Simulation summary

[r2SCAN meta-GGA] tetragonal Ti₂NbGe₂ (space group #127), neutral V_{Ti}, supercell size: 40 atoms: average nearest-neighbor outward relaxation at the defect site = -0.110 Å, maximum host-atom displacement = 0.217 Å
[r2SCAN meta-GGA] hexagonal SrCo₂Zn₃ (space group #191), neutral V_{Co}, supercell size: 36 atoms: average nearest-neighbor outward relaxation at the defect site = -0.028 Å, maximum host-atom displacement = 0.180 Å
[r²SCAN+D3(BJ)] WVS2Se2 (space group P3m1), neutral S vacancy (site 3 of 4), 36-atom cell: average nearest-neighbor outward relaxation at the defect site = 0.438 Å, maximum host-atom displacement = 1.689 Å
[r2SCAN meta-GGA] monoclinic NiCu₂Al (space group #8), neutral V_{Cu} (next to 3 Al and 9 Cu), supercell size: 36 atoms: average nearest-neighbor outward relaxation at the defect site = -0.015 Å, maximum host-atom displacement = 0.033 Å
[r2SCAN meta-GGA] trigonal InAl₂As₃ (space group #156), neutral V_{Al} (site 4 of 4), supercell size: 36 atoms: average nearest-neighbor outward relaxation at the defect site = -0.570 Å, maximum host-atom displacement = 2.146 Å
[r2SCAN meta-GGA] monoclinic Zr₅SnSb₂ (space group #15), neutral V_{Zr} (site 1 of 3), supercell size: 32 atoms: average nearest-neighbor outward relaxation at the defect site = -0.125 Å, maximum host-atom displacement = 0.144 Å
[r2SCAN meta-GGA] Zr2TiSn (space group P4/mmm), neutral Ti-on-Sn antisite, 32-atom cell: average nearest-neighbor outward relaxation at the defect site = -0.083 Å, maximum host-atom displacement = 0.109 Å
[r2SCAN meta-GGA] Sc4Pt2PdCu (space group R-3m), neutral Cu-on-Pd antisite, 32-atom cell: average nearest-neighbor outward relaxation at the defect site = -0.015 Å, maximum host-atom displacement = 0.018 Å
[r2SCAN meta-GGA] tetragonal ZrNi₅Al₄ (space group #123), neutral V_{Zr}, supercell size: 40 atoms (remark: doubtful: the result may have an error that comes from the set-up or the analysis): average nearest-neighbor outward relaxation at the defect site = -0.018 Å
[DFT (PBEsol)] rhombohedral Ag₃SbSe₃ (space group #148), neutral Se_{Sb}, supercell size: 28 atoms: average nearest-neighbor outward relaxation at the defect site = -0.095 Å, maximum host-atom displacement = 0.176 Å
[r2SCAN meta-GGA] Pd3AgCu2 (space group P4/mmm), neutral Cu vacancy, 24-atom cell: average nearest-neighbor outward relaxation at the defect site = -0.070 Å, maximum host-atom displacement = 0.080 Å
[r2SCAN meta-GGA] tetragonal Sr₂Zn₃InAl₄ (space group #115), neutral Sr_{Al} (site 1 of 3), supercell size: 30 atoms: average nearest-neighbor outward relaxation at the defect site = 0.269 Å, maximum host-atom displacement = 0.285 Å
[r2SCAN meta-GGA] tetragonal Pt₂PdAl (space group #127), neutral V_{Pd}, supercell size: 32 atoms: average nearest-neighbor outward relaxation at the defect site = -0.062 Å, maximum host-atom displacement = 0.131 Å
[r2SCAN meta-GGA] Ca2Pd3Sb2 (space group C2/m), neutral Pd vacancy (6-fold site), 28-atom cell: average nearest-neighbor outward relaxation at the defect site = -0.009 Å, maximum host-atom displacement = 0.114 Å
[r2SCAN meta-GGA] orthorhombic Nb₂CN (space group #36), neutral V_{N}, supercell size: 32 atoms: average nearest-neighbor outward relaxation at the defect site = 0.048 Å, maximum host-atom displacement = 0.057 Å
[HSE06 hybrid DFT] orthorhombic CaPbHf₂O₆ (space group #44), neutral Ca_{Pb}, supercell size: 40 atoms: average nearest-neighbor outward relaxation at the defect site = -0.118 Å, maximum host-atom displacement = 0.170 Å